First-principles data

crystal; symmetry; case; method; remark; result
hexagonal Au4SrZn(10-11) surface; P-6m2, no. 187; -; r2SCAN; -; surface formation energy 0.81 J m-2
tetragonal AuGeTe3Tl(100) surface; I422, no. 97; -; r2SCAN; -; surface formation energy 0.15 J m-2
Rb2Ag5Au5; Pmmm; (100) surface; r2SCAN; -; surface formation energy 0.71 J m-2
triclinic Ba4Ge2LiN5O; P1, no. 1; -; r2SCAN; -; heat of formation -0.98 eV atom⁻¹
hexagonal BePRb; P6_3/mmc, no. 194; -; r2SCAN+rVV10; -; "theoretical density 3.13 g/cm3; energy relative to the most stable decomposition products 76 meV per atom; cohesive energy (E_coh) 3.27 eV atom⁻¹"
orthorhombic La2LiS5Sb; Pnma, no. 62; -; r2SCAN; without LO-TO splitting; highest-frequency Γ mode without LO–TO splitting 560 cm^-1
hexagonal Al3AsS6; P6_3, no. 173; -; r2SCAN; -; "shear modulus of elasticity 11 GPa; Young's modulus 28 GPa"
tetragonal AlFeK2O4; I-4, no. 82; -; r2SCAN+U; -; net spin moment 0.00 μ_B/atom
orthorhombic CoGa2GeNi2; Amm2, no. 38; spin-orbit: if heavy; phonons alone in r2SCAN, at 300 K; -; "ρph(300 K) 6.80 μΩ-cm; electron λ_mfp (300 K, r2SCAN, any SOC correction applied) 19.1 nm"
rhombohedral O3RbTa; R-3, no. 148; temperature: 300; Boltzmann equation in the hybrid HSE06; -; "directionally averaged HSE06 κL at 300 K 2.99 W m⁻¹ K⁻¹; phonon thermal conductivity κph in the direction where it is lowest, from the Boltzmann equation with HSE06 at 300 K 1.28 W m⁻¹ K⁻¹; HSE06 Boltzmann-transport lattice thermal conductivity anisotropy (highest/lowest direction) at 300 K 2.99; mean relative phonon linewidth at 300 K (BTE, HSE06) 2.68 %; fractional contribution of the wave-like channel to κph at T = 300 K (BTE, HSE06 force constants) 7.99 %"
trigonal Ga3NaP4Sn; P3m1, no. 156; temperature: 300; Boltzmann equation in the hybrid HSE06; -; "mean phonon thermal conductivity at 300 K from Boltzmann transport with the HSE06 hybrid functional 7.93 W m⁻¹ K⁻¹; phonon thermal conductivity κph in the direction where it is lowest, from the Boltzmann equation with HSE06 at 300 K 1.34 W m⁻¹ K⁻¹; HSE06 Boltzmann-transport lattice thermal conductivity anisotropy (highest/lowest direction) at 300 K 8.38; mean relative phonon linewidth at 300 K (BTE, HSE06) 1.01 %; fractional contribution of the wave-like channel to κph at T = 300 K (BTE, HSE06 force constants) 0.98 %"
Cu2ZnTi2Ta2O12; Pnnn; -; r2SCAN+U; without LO-TO splitting; highest-frequency Γ mode without LO–TO splitting 835 cm^-1
rhombohedral Al4B9; R-3m, no. 166; -; Meep, on r2SCAN; -; "image contrast of the mask's dense lines 96.5 %; mask-induced best-focus difference between two pitches 5.2 nm"
Cu7Be6; R-3m; -; PBEsol with the coupling to phonons; -; electronic specific heat coefficient γ 15.34 mJ/(mol K²)
Li2Ca2Sc3Ni4Zn3Sb7; I-4m2; -; HSE06; -; calculated energy band gap 0.16 eV
ZnCrTe2; I-42d; -; r2SCAN; -; calculated energy band gap 0.00 eV
hexagonal Cu3LiMg2; P6_3/mmc, no. 194; -; r2SCAN, from the optical spectrum; -; ħω_p (Drude) 6.03 eV
rhombohedral Al4C4Mg3Se; R-3m, no. 166; -; r2SCAN; -; "theoretical density 3.37 g/cm3; energy relative to the most stable decomposition products 63 meV per atom; cohesive energy (E_coh) 4.71 eV atom⁻¹"
monoclinic B2S3; Cc, no. 9; -; r2SCAN; -; ε(0) 8.1
tetragonal B2N3Ni2Y3; I4/mmm, no. 139; spin-orbit: if heavy; r2SCAN with the coupling to phonons; -; γ (r2SCAN, with SOC correction if any) 8.74 mJ/(mol K²)
sillenite-type Bi12GeO20; -; -; r2SCAN; -; calculated Kane energy parameter of the lowest vertical band-to-band transition 0.12 eV
triclinic Li6Nb2O7; P-1, no. 2; -; r2SCAN+rVV10; -; "theoretical density 3.86 g/cm3; energy relative to the most stable decomposition products 72 meV per atom; cohesive energy (E_coh) 5.33 eV atom⁻¹"
monoclinic LuO6RbSbY; C2, no. 5; -; r2SCAN; -; heat of formation -2.77 eV atom⁻¹
mcconnellite (CrCuO2); -; temperature: 300; Boltzmann equation in r2SCAN; -; "average phonon linewidth-to-frequency ratio at 300 K from the Boltzmann transport equation with r2SCAN 0.76 %; off-diagonal fraction κOD/κL at 300 K (BTE, r2SCAN) 0.26 %"